formula & space group & theory & volume per atom [Å³/atom] \\
\hline
GaSe3 & P-1, #2 & HSE06 & 31.5 \\